compound & space group & case & functional & relative energy ΔE$_{RPBE}$ with respect to the trial's reported lower-energy structure [meV per atom] \\
\hline
barium magnesium phosphide BaMg$_2$P$_2$ & I4/mmm, tetragonal & compare: structure & RPBE against the same structure & 38 \\